DFT results

Crystal; Case; Method; Magnetic moment [μB/atom]
nickel (Ni); (10-10)-oriented film, thickness ~9 Å, Au replacing the outermost Ni atoms; revPBE; 0.47
CoPt; (110)-oriented film, roughly 11 angstroms thick; DFT (PBEsol); 1.15